Calculated properties

According to RPBE, an added Rh atom in cobalt disilicide [Fm-3m] (on a Co site, having kicked out the Co atom) (remark: not checked against measurements) has a formation energy relative to the most stable Rh site in the extreme Co-rich limit, where a native defect has zero formation energy of 0.02 eV, a formation energy relative to the most stable Rh site in the extreme Si-rich limit, where a native defect has zero formation energy of 0.92 eV and a defect formation energy relative to the lowest-energy Rh site, with chemical potentials halfway between their extremes of 0.47 eV.